Calculated properties

Within HSE06, the (11-20) surface plane of Ca2SnTe3 (space group P-3m1, #164) (8.9 Å thick) is found to have a calculated direct gap Eg,dir of 2.017 eV.
Within r²SCAN, a Lu-on-Sc substitution (next to 1 In, 12 Ni and 3 Sc) in Sc3Ni8In (space group P3m1, #156) (dopant: Lu, 11.1%) is found to have a length of lattice vector a of 4.854 Å, a lattice parameter c of 7.927 Å, a ⟨dNN⟩ (dopant site, 16-fold coordination) of 2.897 Å and a ΔV_atom/V_atom of 0.636 %.
A vanadium-on-Ta substitution in GdTaO4 (gadolinium tantalate) (space group P2/c, #13) (1 in every 4 substituted) was studied in r²SCAN, where its total spin moment ms of the cell equals 28 Bohr magnetons and its largest on-site spin moment equals 6.750 Bohr magnetons.
Within r²SCAN, F substituting for O in Ca6Ge2O (space group P21/c) (1 in 4) is found to have a substitution energy E_sub of 1.12 eV.